[r²SCAN] YNi4CuSi3 (Cmcm): computed band gap E_g = 0.00 eV